DFT results

amorphous SiO2 slab bearing 4.1 OH per square nanometer of surface, band of the bend of OH bonded to Si (the lower in wavenumber of 2 such; 4 modes per cell) at the reacting site before the step O-H* + SiMe3Cl → O-SiMe3* + HCl, 1.5 nm² per periodic cell by r2SCAN+rVV10 (remark: such values missed their lab check in r2SCAN+rVV10; one small patch, and a learned potential made the glass) => harmonic wavenumber of the band's lowest mode 848 cm-1, harmonic wavenumber of the band's highest mode 919 cm-1